First-principles data

MgMn$_{2}$Cl$_{6}$ (C2/m, no. 12), neutral magnesium vacancy (VMg), periodic cell with 36 atoms | r2SCAN meta-GGA (remark: not the ground state) | net spin magnetization integrated over the cell 38 μ_B | maximum local spin moment 4.556 μ_B
Fe2Pt2PdNi (Cm) | DFT (PBEsol) | compression modulus 222 GPa
Zr$_{2}$RuZn (P4/mmm, no. 123) | PBEsol+DMFT | maximum dynamically screened moment of a d shell in the paramagnetic state 0.084 μ_B | largest unscreened (instantaneous) d-shell local moment 1.483 μ_B | mass enhancement m*/m 1.057
Ti$_{3}$WAl$_{2}$C$_{2}$ (P3m1, no. 156), (11$\bar{2}$0) surface, slab thickness = 7.5 Å | r2SCAN meta-GGA | mean density of states in a window of roughly ±0.2 eV centred on E$_{F}$ 0.545 states/eV per atom
LiCu$_{2}$AgO$_{4}$ (Pmm2, no. 25) | OFR2 | mean density of states in a window of roughly ±0.4 eV centred on E$_{F}$ 0.411 states/eV per atom
Hf$_{8}$Sn (I4/mmm, no. 139), (110) surface, slab thickness = 13.4 Å | r2SCAN meta-GGA | mean density of states in a window of roughly ±0.2 eV centred on E$_{F}$ 1.427 states/eV per atom
NbW$_{3}$Mo$_{2}$ (Imma, no. 74), (110) surface, slab thickness = 4.0 Å | rev-vdW-DF2 | mean density of states in a window of roughly ±0.2 eV centred on E$_{F}$ 0.928 states/eV per atom
Te$_{2}$As$_{2}$Se, two-dimensional structure | DFT-LDA | electron affinity (EA) 4.55 eV
La3PdGe3 (Imm2), neutral La vacancy (next to 5 Ge and 2 Pd), 35-atom cell | DFT (PBEsol) | mean density of states in a window of roughly ±0.4 eV centred on E$_{F}$ 0.750 states/eV per atom
YPd$_{2}$Sb (P6$_{3}$/mmc, no. 194), (10$\bar{1}$0) surface, slab thickness = 11.7 Å | optB88-vdW (remark: doubtful: it includes the strain energy of another functional's geometry) | E$_{surf}$ 1.48 J/m2
Cu$_{3}$AlGa$_{2}$Te$_{6}$ (P31m, no. 157) | OFR2 | mean density of states in a window of roughly ±0.4 eV centred on E$_{F}$ 0.250 states/eV per atom
Mo$_{2}$SSe$_{2}$Te (Cm, no. 8), two-dimensional structure, 2 ML | HSE06+D3 | theoretical E$_{g}$ 1.70 eV
6H-BaRuO3 (P63/mmc) | r2SCAN+D3(BJ)-ATM | formation energy -2.04 eV atom⁻¹
ZrSnTe$_{4}$ (P2/m, no. 10), two-dimensional structure, 2 ML | HSE06+D3(BJ) | theoretical E$_{g}$ 0.00 eV
PrCoGe$_{3}$ (I4mm, no. 107), (100) surface, slab thickness = 6.4 Å | DFT (PBEsol) (remark: doubtful) | mean density of states in a window of roughly ±0.2 eV centred on E$_{F}$ 1.768 states/eV per atom | spin polarization near the Fermi level 72.55 %
ordered Ba$_{0.5}$Ca$_{0.5}$O$_{10}$ (I4/mmm, no. 139) | rev-vdW-DF2 | formation energy -0.47 eV atom⁻¹
HgGa$_{4}$Sb$_{4}$Te (R3m, no. 160), (11$\bar{2}$0) surface, slab thickness = 6.5 Å | DFT (PBEsol) | electron affinity (EA) 4.55 eV
MnFe$_{5}$PtPd (Amm2, no. 38), nickel-for-platinum substitution (NiPt), 1 in every 4 substituted | r2SCAN meta-GGA | substitution energy E$_{sub}$ 0.59 eV
gamma-tungsten trioxide, selenium-for-tungsten substitution (SeW) (site 2 of 2), 1 in every 8 substituted | r2SCAN+rVV10 | substitution energy E$_{sub}$ 8.85 eV
ZrAuIn (P6$_{3}$/mmc, no. 194), (11$\bar{2}$0) surface, slab thickness = 7.2 Å | DFT (PBEsol) | mean density of states in a window of roughly ±0.2 eV centred on E$_{F}$ 1.007 states/eV per atom
MgY$_{2}$CoC (P4/mmm, no. 123) | r2SCAN meta-GGA | formation energy -0.25 eV atom⁻¹
NbPtS$_{4}$ (P2/m, no. 10) | r2SCAN+D3(BJ) | mean atomic volume 19.7 Å3/atom
PtPd$_{3}$Bi$_{8}$ (R$\bar{3}$, no. 148), (0001) surface, slab thickness = 11.7 Å | r2SCAN meta-GGA | E$_{surf}$ 0.78 J/m2
MoP$_{2}$ (molybdenum diphosphide) (Cmc2$_{1}$, no. 36), titanium-for-molybdenum substitution (TiMo), 1 in every 12 substituted | OFR2 | mean density of states in a window of roughly ±0.4 eV centred on E$_{F}$ 0.231 states/eV per atom